Computed values

Q: What does HSE06 give for O_i near the a-La$_2$O$_3$/a-SiO$_2$ interface (2.0 Å into the amorphous SiO2 from interface 1, bonded to 1 La + 1 O + 1 Si at charge 0, bonded to 2 Si at charge -2) (remark: one site in one model; a metastable level; includes a wider rearrangement of the stack; the defect moves or rebonds away from this site; its depth differs with its charge; this method missed its lab check; includes rebonding)?
A: The vertical trap level E$_T$ − E$_V$(a-La$_2$O$_3$) for charge -1 → -2 is 3.97 eV, the lattice relaxation energy following the vertical -1 → -2 transition is 3.93 eV and the ΔQ = (Σ m$_i$ ΔR_i²)^½ between charge states -1 and -2 is 23.5 amu^½ Å.